DFT results

At the r²SCAN level, Zn2AuGaTe4 (#121) shows a magnetic moment per atom of 0.0 Bohr magnetons per atom.